Formula & Space group & Case & Theory & Calculated band gap [eV] \\
\hline
BeZn$_{3}$Se$_{4}$ & R3m & (11$\bar{2}$0) facet, film thickness 7.8 Å & r²SCAN & 2.76 \\
Ta2WTe4S2 & Cm & - & r2SCAN+D3(BJ) & 0.00 \\